First-principles data

We ran r²SCAN on the (001) surface of ScAu2 (I4/mmm) (ending in Au over Sc) and found that its surface energy γ is 1.6 J m⁻².
When the (001) face of Gd₂OSe₂ (Pnma) (outermost layer Se, subsurface Gd, Gd, O, Se and Se) is calculated with r²SCAN, the surface energy γ is 0.6 J m⁻².
When the (100) face of K₂AlF₅ (potassium pentafluoroaluminate) (P4/mmm) (outermost layer half a plane of K, subsurface 2 F) is calculated with r²SCAN, the surface energy γ is 0.3 J m⁻².
When the (100) surface of Rb2HgSnTe4 (I-42m) (ending in 2 Te over Rb2HgSn) is calculated with r²SCAN+rVV10, the surface energy γ is 0.3 J m⁻².